Simulation summary

Fr2LiEuAt6 (Fm-3m, no. 225) was studied in r2SCAN+rVV10, where its average partial charge on francium by Bader partitioning equals 0.84 e, its average partial charge on lithium by Bader partitioning equals 0.90 e, its average partial charge on europium by Bader partitioning equals 1.58 e and its average partial charge on astatine by Bader partitioning equals -0.69 e.
Within r2SCAN meta-GGA, YCoIn2 (Cmcm, no. 63) is found to have an average partial charge on yttrium by Bader partitioning of 1.60 e, an average partial charge on cobalt by Bader partitioning of -0.71 e and an average partial charge on indium by Bader partitioning of -0.45 e.